[DFT-r2SCAN] amorphous InGaZnO4, 12 O atoms (those within 4 Å of the defect) at an O vacancy (charge +2; the missing O was bonded to 1 In, 1 Ga and 1 Zn; nearest metals Ga at 2.1 Å, Zn at 2.1 Å, In at 2.5 Å, Ga at 3.0 Å and Zn at 3.4 Å) (remark: not checked against measurements; a learned potential made the glass; without the cell's charged background, about 0.2 eV higher per unit of positive charge): site-averaged initial-state O 1s CLBE shift relative to the same sites without the defect = 0.34 eV